* amorphous Al2O3 with 7.2 OH groups/nm², surface Al atom (bonded to 4 O; 2.9 Å below the adsorbate-free surface's top heavy atom) beside reacted CF2 (turned into CH2F2O (with H2O from the slab, with no bond to the surface)), coverage = 0.90/nm2: r2SCAN ΔSCF on r2SCAN+rVV10 geometries (remark: its lab check passed, but had no case like this; one small patch, and a learned potential made the glass; the surface is metastable, as it has a lower form; its calibration, in a metal, may not carry over; other products may be lower) Al 2p3/2 binding energy (referenced to the vacuum level of the adsorbate-free surface, calibrated to one measured line) 79.53 eV
* AlN(0001), with three F for every four top Al atoms, surface Al atom (bonded to 3 N and F; 1.8 Å below the adsorbate-free surface's top heavy atom) beside intact adsorbed HfCl4, coverage 1.00 per nm²: HSE06 ΔSCF on r2SCAN+rVV10 geometries (remark: its lab check passed, but had no case like this; the slab has an unscreened polarization field; the slab's own field lowers the top's lines by roughly 0.55 eV against the substrate's; its calibration, in a metal, may not carry over; a bond of the surface opens) Al 2p3/2 binding energy (referenced to the vacuum level of the adsorbate-free surface, calibrated to one measured line) 80.93 eV